Q: What does r2SCAN give for tetragonal Cu4TiTe4 (I-42m)?
A: The median optical transition energy E_med is 2.710 eV.

Q: What does PBEsol give for tetragonal ordered Si0.75Ge0.25O2 (P-4)?
A: The median optical transition energy E_med is 11.99 eV and the ΔH_mix relative to SiO2 (I-42d) and GeO2 (I-42d) is 10.55 meV/atom.

Q: What does M11 give for SnPb5S3Te2Se (Cm)?
A: The median optical transition energy E_med is 7.864 eV.

Q: What does HSE06 give for triclinic K2LiAgTiS4 (P1)?
A: The median optical transition energy E_med is 6.314 eV.

Q: What does r2SCAN give for orthorhombic ordered Hf0.5Zr0.5O2 (Pmn21)?
A: The median optical transition energy E_med is 8.892 eV and the ΔH_mix relative to HfO2 (Pnma) and ZrO2 (Pnma) is 1.337 meV/atom.

Task: estimate the r2SCAN result for cubic BaSnO3 (Pm-3m).
Answer: median optical transition energy E_med 9.346 eV

Q: What does HSE06 give for AgLiCdSiSeS3 (P1)?
A: The median optical transition energy E_med is 7.352 eV and the ΔH_mix relative to AgLiCdSiS4 (I-4) and AgLiCdSiSe4 (I-4) is 2.773 meV/atom.

Task: estimate the r2SCAN result for triclinic BiSb7O14 (P1).
Answer: median optical transition energy E_med 6.835 eV

Task: estimate the HSE06 result for monoclinic ScGa3Al2N6 (P2).
Answer: median optical transition energy E_med 8.400 eV

Q: What does TPSS give for monoclinic RbAlS2 (C2/c)?
A: The median optical transition energy E_med is 7.410 eV.

Task: estimate the GW (G₀W₀@r²SCAN) result for monoclinic Mg3BeGe4P8 (C2).
Answer: median optical transition energy E_med 5.367 eV

Task: estimate the PBEsol result for monoclinic Mg3SnSTe2Se (Cm).
Answer: median optical transition energy E_med 3.538 eV and ΔH_mix relative to Mg3SnSSe3 (Cm) and Mg3SnSTe3 (Cm) 18.49 meV/atom

Task: estimate the r2SCAN result for Al3GaSe2S2Te2 (P1).
Answer: median optical transition energy E_med 5.892 eV and ΔH_mix relative to Ga2SeSTe (Cc) and Al2SeSTe (Cc) 4.323 meV/atom

Task: estimate the LDA result for tetragonal GeS2 (P42/nmc).
Answer: median optical transition energy E_med 5.339 eV

Q: What does PBEsol+D3 give for Zn2SnSe2S2 (P2)?
A: The median optical transition energy E_med is 4.897 eV.

Task: estimate the PBEsol result for orthorhombic SrLaCuS3 (Cmcm).
Answer: median optical transition energy E_med 5.256 eV and directionally averaged hole effective mass (harmonic mean) 0.739 m_0

Task: estimate the HSE06 result for rhombohedral PbNb2V2O11 (R-3m).
Answer: median optical transition energy E_med 7.695 eV

Q: What does HSE06+BSE give for VSe2H (R3m)?
A: The median optical transition energy E_med is 3.423 eV.

Q: What does rMGGAC give for tetragonal Ag3PSe4 (I-42m)?
A: The median optical transition energy E_med is 4.959 eV.

Task: estimate the HSE06 result for monoclinic ordered Mg0.25Zn0.75HfN2 (C2).
Answer: median optical transition energy E_med 7.673 eV and ΔH_mix relative to ZnHfN2 (I-42d) and MgHfN2 (I-42d) 0.008 meV/atom

Q: What does PBEsol give for orthorhombic YGa2ScN4 (Pmm2)?
A: The median optical transition energy E_med is 5.430 eV.

Q: What does evGW@r²SCAN give for MgBeGe2P4 (C2)?
A: The median optical transition energy E_med is 5.332 eV.

Q: What does HSEsol give for orthorhombic Ba2SnTeS6 (Pmn21) (remark: doubtful: the result may have an error that comes from the set-up or the analysis)?
A: The median optical transition energy E_med is 4.505 eV.

Task: estimate the PBEsol result for monoclinic Li5AgO4 (C2/m).
Answer: median optical transition energy E_med 4.256 eV